First-principles data

| compound | case | functional | remark | result |
|---|---|---|---|---|
| gas-phase oxidative addition of NH3 to RhCl3 to form RhH(NH2)Cl3 | - | ωB97X-D3(BJ) | a species has a lower, rearranged form | N-H distance (broken bond, in the product) 2.39 Å; N-H Mayer bond order (broken bond, in the product) 0.00; Rh-N distance (new bond in the product) 1.95 Å; Rh-N Mayer bond order (new bond in the product) 0.87; Rh-H distance (new bond in the product) 1.49 Å; Rh-H Mayer bond order (new bond in the product) 0.92 |
| Si(100)-(2×1), with one H on each dimer atom, after adsorbing 1.7 HCl per nm² | 1.18 nm² cell | r2SCAN+rVV10 | a rebuilt layer, which a real surface needn't reach; this method missed its lab check on level shifts | highest occupied level of the slab (relative to vacuum) -5.59 eV; lowest unoccupied level of the slab (relative to vacuum) -4.11 eV |
| aqueous conversion of [CeF3(H2O)3] (octahedral, doublet) to [CeF3(H2O)4] (pentagonal bipyramidal, doublet) | water in the balanced reaction taken as liquid | ωB97M-V/SMD//B3LYP-D4 with 12 explicit outer waters and a learned potential's vibrations | not checked against measurements; unsure by about 10 kJ/mol | standard Gibbs energy change at 25 °C 0.0 kJ/mol |
| the gas-phase dissociative ionization e⁻ + ZnMe(NMe2) → Zn(NMe2)⁺ + CH3 + 2 e⁻ | - | PBE0-D3(BJ)//ωB97X-D3(BJ) | not checked against measurements | thermochemical threshold energy at 0 K 10.28 eV |
| reaction WCl4(NH2)(g) → WCl4(g) + NH2(g) | - | ωB97M-V//ωB97X-D3(BJ) | not checked against measurements | bond dissociation energy at 0 K 3.04 eV |
| gas-phase oxidative addition of HCl to IrCl(CO)2 to form IrHCl2(CO)2 | - | ωB97M-V//ωB97X-D3(BJ) | - | Eckart tunneling factor at the highest transition state (100 °C) 1; Eckart tunneling factor at the highest transition state (200 °C) 1; Eckart tunneling factor at the highest transition state (300 °C) 1; Eckart tunneling factor at the highest transition state (400 °C) 1 |
| initially bare Mo(100), after adsorbing 15.2 Cl per nm² | removal of one surface atom as MoCl4(g), 0.79 nm² cell | rev-vdW-DF2//r2SCAN+rVV10 | not checked against measurements; a rebuilt layer, which a real surface needn't reach; an upper bound; r2SCAN+rVV10's magnetism here may be an artefact | removal energy (at the easiest site found, with any ligands taken from the surface) 0.55 eV |
| wurtzite AlN with In on 16.7% of the cation sites | (0001) film at 0% biaxial strain, one quasi-random Al40In8N48 cell | r²SCAN | not checked against measurements | longitudinal sound speed along c at open circuit 9.58 km/s |